Al2La8Sn in Immm | r²SCAN | imaginary part of the interband dielectric function at 0.5 eV: 93 | imaginary part of the interband dielectric function at 0.75 eV: 59 | imaginary part of the interband dielectric function at 1 eV: 43 | imaginary part of the interband dielectric function at 1.25 eV: 39 | imaginary part of the interband dielectric function at 1.5 eV: 34 | imaginary part of the interband dielectric function at 2 eV: 21
YRh6Zn5 in Immm | r²SCAN | imaginary part of the interband dielectric function at 3 eV: 12 | imaginary part of the interband dielectric function at 5 eV: 8.2
ClNiO3Sr2 in P4/nmm | r2SCAN+U | imaginary part of the interband dielectric function at 3 eV: 1.6 | imaginary part of the interband dielectric function at 5 eV: 1.1
Ca2Cu4Ge4Y in Immm | r²SCAN | imaginary part of the interband dielectric function at 3 eV: 13 | imaginary part of the interband dielectric function at 5 eV: 7.6
Rb2Au2Pb in C2/c | r²SCAN | imaginary part of the interband dielectric function at 0.5 eV: 25 | imaginary part of the interband dielectric function at 0.75 eV: 29 | imaginary part of the interband dielectric function at 1 eV: 23 | imaginary part of the interband dielectric function at 1.25 eV: 17 | imaginary part of the interband dielectric function at 1.5 eV: 13 | imaginary part of the interband dielectric function at 2 eV: 13
Ti2Pt9Ge in P4/mmm | r²SCAN | imaginary part of the interband dielectric function at 0.5 eV: 34 | imaginary part of the interband dielectric function at 0.75 eV: 37 | imaginary part of the interband dielectric function at 1 eV: 48 | imaginary part of the interband dielectric function at 1.25 eV: 41 | imaginary part of the interband dielectric function at 1.5 eV: 30 | imaginary part of the interband dielectric function at 2 eV: 38
Ni3S4Ta in P-43m | r²SCAN | imaginary part of the interband dielectric function at 3 eV: 7.1 | imaginary part of the interband dielectric function at 5 eV: 3.7
BaHfIr in P4/nmm | r²SCAN | imaginary part of the interband dielectric function at 3 eV: 6.6 | imaginary part of the interband dielectric function at 5 eV: 6.2
Sr3Pd8Ag in R3m | r²SCAN | imaginary part of the interband dielectric function at 0.5 eV: 57 | imaginary part of the interband dielectric function at 0.75 eV: 34 | imaginary part of the interband dielectric function at 1 eV: 35 | imaginary part of the interband dielectric function at 1.25 eV: 27 | imaginary part of the interband dielectric function at 1.5 eV: 24 | imaginary part of the interband dielectric function at 2 eV: 16
Ir2Si2Sr in Fddd | r²SCAN | imaginary part of the interband dielectric function at 3 eV: 10 | imaginary part of the interband dielectric function at 5 eV: 7.5
PtRu in R-3m | r²SCAN | imaginary part of the interband dielectric function at 0.5 eV: 171 | imaginary part of the interband dielectric function at 0.75 eV: 108 | imaginary part of the interband dielectric function at 1 eV: 63 | imaginary part of the interband dielectric function at 1.25 eV: 62 | imaginary part of the interband dielectric function at 1.5 eV: 74 | imaginary part of the interband dielectric function at 2 eV: 33
Ti3Ir4Al in Pmma | r²SCAN | imaginary part of the interband dielectric function at 3 eV: 24 | imaginary part of the interband dielectric function at 5 eV: 14
AuMg2Pd3 in Cmmm | r²SCAN | imaginary part of the interband dielectric function at 0.5 eV: 20 | imaginary part of the interband dielectric function at 0.75 eV: 21 | imaginary part of the interband dielectric function at 1 eV: 19 | imaginary part of the interband dielectric function at 1.25 eV: 27 | imaginary part of the interband dielectric function at 1.5 eV: 22 | imaginary part of the interband dielectric function at 2 eV: 14
ScHf2Pd4Si4 in Immm | r²SCAN | imaginary part of the interband dielectric function at 0.5 eV: 37 | imaginary part of the interband dielectric function at 0.75 eV: 20 | imaginary part of the interband dielectric function at 1 eV: 19 | imaginary part of the interband dielectric function at 1.25 eV: 21 | imaginary part of the interband dielectric function at 1.5 eV: 23 | imaginary part of the interband dielectric function at 2 eV: 19
NiRh3Sn4Sr2 in P-4m2 | r²SCAN | imaginary part of the interband dielectric function at 3 eV: 6.3 | imaginary part of the interband dielectric function at 5 eV: 6.3
AlPt5Sc in P4/mmm | r²SCAN | imaginary part of the interband dielectric function at 3 eV: 21 | imaginary part of the interband dielectric function at 5 eV: 8.5
InNZr3 in C2/m | r²SCAN | imaginary part of the interband dielectric function at 0.5 eV: 42 | imaginary part of the interband dielectric function at 0.75 eV: 36 | imaginary part of the interband dielectric function at 1 eV: 31 | imaginary part of the interband dielectric function at 1.25 eV: 28 | imaginary part of the interband dielectric function at 1.5 eV: 25 | imaginary part of the interband dielectric function at 2 eV: 23
LaCu2In2 in I4/mmm | r²SCAN | imaginary part of the interband dielectric function at 3 eV: 11 | imaginary part of the interband dielectric function at 5 eV: 6.7
InLaPt in P-62m | r²SCAN | imaginary part of the interband dielectric function at 3 eV: 10 | imaginary part of the interband dielectric function at 5 eV: 8.6
Au5Sc in Cmmm | r²SCAN | imaginary part of the interband dielectric function at 0.5 eV: 53 | imaginary part of the interband dielectric function at 0.75 eV: 42 | imaginary part of the interband dielectric function at 1 eV: 31 | imaginary part of the interband dielectric function at 1.25 eV: 23 | imaginary part of the interband dielectric function at 1.5 eV: 20 | imaginary part of the interband dielectric function at 2 eV: 12
Mg4N8NbTa3 in R-3m | r²SCAN | imaginary part of the interband dielectric function at 3 eV: 6.6 | imaginary part of the interband dielectric function at 5 eV: 2.8
Cu6GeS8Ti in F-43m | r²SCAN | imaginary part of the interband dielectric function at 0.5 eV: 14 | imaginary part of the interband dielectric function at 0.75 eV: 14 | imaginary part of the interband dielectric function at 1 eV: 2.9 | imaginary part of the interband dielectric function at 1.25 eV: 1.9 | imaginary part of the interband dielectric function at 1.5 eV: 3.3 | imaginary part of the interband dielectric function at 2 eV: 5.9
Ba2InMg3 in R-3m | r²SCAN | imaginary part of the interband dielectric function at 3 eV: 9.2 | imaginary part of the interband dielectric function at 5 eV: 2.4
Ca8IrSn2 in C2/m | r²SCAN | imaginary part of the interband dielectric function at 0.5 eV: 21 | imaginary part of the interband dielectric function at 0.75 eV: 19 | imaginary part of the interband dielectric function at 1 eV: 20 | imaginary part of the interband dielectric function at 1.25 eV: 18 | imaginary part of the interband dielectric function at 1.5 eV: 15 | imaginary part of the interband dielectric function at 2 eV: 16
B2BaCo2 in I4/mmm | r²SCAN | imaginary part of the interband dielectric function at 3 eV: 9.5 | imaginary part of the interband dielectric function at 5 eV: 5.2
GaNTiY2 in P4/mmm | r²SCAN | imaginary part of the interband dielectric function at 3 eV: 13 | imaginary part of the interband dielectric function at 5 eV: 6.2
As4HfLa2Rh3 in P-4m2 | r²SCAN | imaginary part of the interband dielectric function at 3 eV: 11 | imaginary part of the interband dielectric function at 5 eV: 9.7
Ag3In in Pmmn | r²SCAN | imaginary part of the interband dielectric function at 3 eV: 8.5 | imaginary part of the interband dielectric function at 5 eV: 3.4
AuCu2GaSe4 in I-42m | r²SCAN | imaginary part of the interband dielectric function at 0.5 eV: 34 | imaginary part of the interband dielectric function at 0.75 eV: 24 | imaginary part of the interband dielectric function at 1 eV: 11 | imaginary part of the interband dielectric function at 1.25 eV: 5.4 | imaginary part of the interband dielectric function at 1.5 eV: 2.3 | imaginary part of the interband dielectric function at 2 eV: 0.66
AsPSc2 in P4/mmm | r²SCAN | imaginary part of the interband dielectric function at 0.5 eV: 3.5 | imaginary part of the interband dielectric function at 0.75 eV: 0.71 | imaginary part of the interband dielectric function at 1 eV: 3.5 | imaginary part of the interband dielectric function at 1.25 eV: 16 | imaginary part of the interband dielectric function at 1.5 eV: 16 | imaginary part of the interband dielectric function at 2 eV: 14
In2Pd9Pt in P4/mmm | r²SCAN | imaginary part of the interband dielectric function at 3 eV: 10 | imaginary part of the interband dielectric function at 5 eV: 6.0
Co8W in I4/mmm | r²SCAN | imaginary part of the interband dielectric function at 3 eV: 24 | imaginary part of the interband dielectric function at 5 eV: 6.4